First-principles data

| compound | case | theory | remark | result |
|---|---|---|---|---|
| clean strained-Si (001) surface (2×1, +1.5% in-plane strain) | neutral Al atom on Si's site, surface cell area 2.44 nm² | rev-vdW-DF2//r²SCAN+rVV10 | r2SCAN+rVV10 missed its lab check; a bare dimer is flat rather than buckled in some state; may include the trapping of the dopant's carrier; on this stretched face a flat dimer may be lower | layer-9-to-top-layer segregation energy, negative values favour segregation -1.08 eV; ΔE$_{seg}$ (L9 → L2), <0 favourable -0.59 eV; E$_{seg}$(9→3), inter-row site, negative = favourable -0.32 eV; E$_{seg}$(9→3), site below a dimer row, negative = favourable -0.66 eV; segregation energy from the ninth to the fourth atomic layer (between the dimer rows), negative if favourable -0.26 eV; segregation energy from layer 9 to layer 6, negative if favorable -0.05 eV |
| clean diamond(001)-2×1 | neutral Al atom on C's site, 1.01 nm² cell | RPBE//r²SCAN+rVV10 | r2SCAN+rVV10 missed its lab check; its electronic state is in doubt | layer-9-to-top-layer segregation energy, negative values favour segregation -6.06 eV; E$_{seg}$(9→3), inter-row site, negative = favourable -2.63 eV; segregation energy from layer 9 to layer 6, negative if favorable -0.20 eV |
| Ge(001)-(2×1):Cl | neutral Bi atom on Ge's site, surface cell area 1.28 nm² | rev-vdW-DF2//r²SCAN+rVV10 | r2SCAN+rVV10 missed its lab check; includes a rearrangement of the surface; other bonds change too; the dopant has lost some of that site's bonds | layer-9-to-top-layer segregation energy, negative values favour segregation -0.91 eV |
| H-saturated 3C-SiC(001) (2×1) surface | neutral Ge atom on Si's site, surface cell area 1.52 nm² | HSE06-D3(BJ)//r²SCAN+rVV10 | r2SCAN+rVV10 missed its lab check | layer-9-to-top-layer segregation energy, negative values favour segregation -0.63 eV; E$_{seg}$(9→3), inter-row site, negative = favourable -0.03 eV; E$_{seg}$(9→3), site below a dimer row, negative = favourable 0.03 eV |
| H-covered Si(001)-2×1, strained by −1.5% in its plane | neutral S atom on Si's site, surface cell area 2.29 nm² | HSE06-D3(BJ)//r²SCAN+rVV10 | r2SCAN+rVV10 missed its lab check; includes a rearrangement of the surface | layer-9-to-top-layer segregation energy, negative values favour segregation -0.88 eV; E$_{seg}$(9→3), site below a dimer row, negative = favourable -0.65 eV |
| hydrogen-terminated Si(001)-2×1 surface with an in-plane strain of −3.0% | neutral N atom on Si's site, 2.22 nm² surface cell | rev-vdW-DF2//r²SCAN+rVV10 | r2SCAN+rVV10 missed its lab check; includes a rearrangement of the surface | segregation energy from the ninth atomic layer to the top atomic layer (negative if favourable) -0.68 eV; E$_{seg}$ (9th → 3rd atomic layer, between the dimer rows), negative when favorable 0.27 eV; E$_{seg}$ (9th → 3rd atomic layer, beneath a dimer row), negative when favorable -0.42 eV; segregation energy from the ninth atomic layer to the fourth atomic layer (between the dimer rows), negative if favorable 0.16 eV; segregation energy from the ninth atomic layer to the fourth atomic layer (under a dimer row), negative if favorable -0.39 eV; E$_{seg}$ from layer 9 to layer 6, negative if favourable 0.02 eV |
| bare diamond(001) surface, 2×1 reconstructed | neutral Ge atom on C's site, surface cell area 1.01 nm² | RPBE//r²SCAN+rVV10 | r2SCAN+rVV10 missed its lab check; includes a rearrangement of the surface; its electronic state is in doubt | layer-9-to-top-layer segregation energy, negative values favour segregation -5.96 eV; E$_{seg}$(9→3), site below a dimer row, negative = favourable -1.23 eV |